When the (001) surface of ScNi2Pd4 [Pmma] is calculated with r²SCAN, the surface formation energy is 1.5 J/m^2.

We ran r2SCAN+rVV10 on Cd4AlPTe4 [P21] and found that its calculated bandgap is 1.1 eV.